DFT results

| Crystal | Space group | Theory | Remark | Mixing energy relative to CaZrV2O8 and CaZrNb2O8 in the I-4m2 structure [meV atom⁻¹] |
|---|---|---|---|---|
| CaZrNbVO8 | I-4m2 | AM05 | doubtful: it includes the strain energy of another functional's geometry | -10.74 |